We ran r2SCAN meta-GGA on In2O3 (space group Ia-3) with 6.25% of the In atoms replaced by B (1.9×10²¹ cm⁻³) (periodic array of neutral dopants, site beside 6 O, at the undoped r2SCAN lattice, a competing form, moved to the site beside 6 O, site symmetry 3) (remark: not checked against measurements) and found that its energy relative to the preferred form with site symmetry 1 is 0.26 eV, its average B nearest-neighbor distance is 2.210 Å, its shortest B nearest-neighbor distance is 1.410 Å, its longest bond distance from B to its first coordination shell is 3.010 Å and its B off-center displacement is 1.04 Å.